With r²SCAN, we obtain for Pd4PtIn (space group Cmmm) a mean atoms-in-molecules (AIM) basin volume for Pd of 15.5 Å3, a mean atoms-in-molecules (AIM) basin volume for Pt of 18.1 Å3 and a mean atoms-in-molecules (AIM) basin volume for In of 13.7 Å3.